substitutional V on the Nb site in amorphous NbN, site-averaged
functional: PBEsol on r2SCAN geometries
remark: not checked against measurements; a learned potential made the glass; sites were chosen for an easy hop of the host's atom
energy gained on bringing a Nb vacancy from far away to a neighbouring site: -0.13 eV
migration energy for exchange with a neighbouring Nb vacancy: 1.08 eV
activation energy of the vacancy hop relative to that of Nb itself (difference in barriers minus vacancy binding): -0.33 eV

Ta_Nb in a-Ni60Nb40, site-averaged
functional: DFT (r2SCAN)
remark: not checked against measurements; a learned potential made the glass; only 2 sites gave a value; sites were chosen for an easy hop of the host's atom
energy gained on bringing a Nb vacancy from far away to a neighbouring site: -0.01 eV
migration energy for exchange with a neighbouring Nb vacancy: 0.92 eV